When In25Tl2Pd18 (Cm, #8) (dopant pair: middle) is calculated with r2SCAN, the shortest Tl–Tl distance is 4.371 Å.